SnGeHf₂O₈ in Cmm2, at 4 GPa by DFT-r2SCAN => electron effective mass 0.44 m_0
GeBi₃SbTe₇ in P3m1 by rVV10 => hole effective mass m_h* harmonically averaged over directions 0.085 m_0